Simulation summary

At the r²SCAN+SOC level, Pd7Sb (Fm-3m, No. 225) shows a DOS near E_F (about ±0.2 eV) of 1.100 states/eV per atom.
At the PET-OMAD-S (machine-learned potential) level, CsAgAsCl6 (C2, No. 5) (+1% uniaxial strain along [001], other dimensions held) (remark: without LO-TO splitting) shows a top zone-centre optical mode of 273 1/cm.